First-principles data

Compound, Symmetry, Functional, Volume [Å³/atom]
Pb5Zr4TiO15, Cm, DFT-HSE06, 14.3
ZrAu₂, No. 139, r2SCAN+rVV10, 18.5
Sm₅Tl₄, No. 139, DFT-r2SCAN, 29.1
PbCu16Hg7Ge8S32, Cm, r2SCANh, 20.1
Pb₂CdTeO₆, No. 15, DFT-r2SCAN, 14.1
Hf9Mo4S, P63/mmc, DFT-r2SCAN, 19.7
Sr₃In₃Al, No. 44, r2SCAN+rVV10, 32.2
spinel CuZr₂S₄, -, r2SCAN+rVV10, 19.9
Pd12ZnBi3, P4/mmm, DFT-r2SCAN, 16.6
Zn₈Ga₁₅WO₃₂, No. 166, DFT-PBEsol, 10.5
CoTe7Se8O32, P1, HSEsol, 15.2
Pt₅In₂, No. 66, DFT-r2SCAN, 17.1
LiPt₂Ge, No. 63, DFT-r2SCAN, 14.6
wurtzite-stannite copper zinc silicon selenide, -, DFT-PBEsol, 20.7
Ti₂AlN, No. 194, r2SCAN+rVV10, 13.0
Mg₃₂BC₁₅, No. 229, r2SCANh, 13.4
PtTh4Te4, P4/mcc, DFT-r2SCAN, 33.3
U₃NbC₄, No. 221, optB86b-vdW, 14.0
pyrochlore mercury pyroantimonate, -, DFT-PBEsol, 12.8
BiInSe3, R3m, HSE06+D3, 25.6
MgPdIn, No. 216, r2SCAN+rVV10, 20.8
KYMg₁₇, No. 160, DFT-r2SCAN, 25.1
WSiO5, Pnma, DFT-r2SCAN, 14.3
LiSrAl₃N₄ (strontium lithium aluminum nitride), No. 2, DFT-r2SCAN, 11.5